DFT results

Compound; Space group; System; Theory; net spin magnetic moment per cell [μB]; max. atomic spin moment m_s [μB]; Maximum absolute local orbital moment [μB]
Br6 La1 Rb1 Tl2; R3; Se_Br center (2-fold site), 16.7% Se-doped; r2SCAN+SOC; 0.988; 0.319; 0.015